| compound | system | functional | remark | energy relative to the polar phase [meV per 5-atom cell] |
|---|---|---|---|---|
| In<sub>2</sub>S<sub>3</sub> monolayer (α-In<sub>2</sub>Se<sub>3</sub> prototype) | at +2% biaxial strain, in a form with sixfold metals and the middle anion moved towards a lower metal, on the polar form's lattice | GGA-PBEsol | not checked against measurements | 28.05 |
| monolayer α-In<sub>2</sub>Se<sub>3</sub> | in a form with sixfold metals and the middle anion moved towards a lower metal, on the polar form's lattice | DFT-LDA | not checked against measurements | -16.89 |
| Ga<sub>2</sub>S<sub>3</sub> monolayer (α-In<sub>2</sub>Se<sub>3</sub> prototype) | at +1% biaxial strain, in a form with sixfold metals and the middle anion moved along a lattice vector, on the polar form's lattice | DFT-LDA | not checked against measurements | 120.74 |
| Ga<sub>2</sub>Se<sub>3</sub> monolayer (α-In<sub>2</sub>Se<sub>3</sub> prototype) | at -4% biaxial strain, in a form with sixfold metals and the middle anion centred (AbCaB), on the polar form's lattice | r2SCAN+rVV10 | not checked against measurements | 285.48 |